{"formula": "Bi2SeS2", "sg": "Pnma, orthorhombic", "xc": "r2SCAN+rVV10", "theoretical energy gap [eV]": 1.33}
{"formula": "double perovskite LiLa2SbO6", "xc": "DFT-HSE06", "theoretical energy gap [eV]": 6.07}
{"formula": "Sb3AsS6", "sg": "Pmc21", "xc": "G0W0 with spin-orbit coupling", "theoretical energy gap [eV]": 1.48}
{"formula": "HoTiO3Cl", "sg": "C2/m, monoclinic", "xc": "r2SCAN+rVV10", "enthalpy of formation [eV per atom]": -3.43}